* CaP4Pd4Zr (C2/m, no. 12): PBE density of states within about 0.2 eV of the Fermi level 0.345 states/eV per atom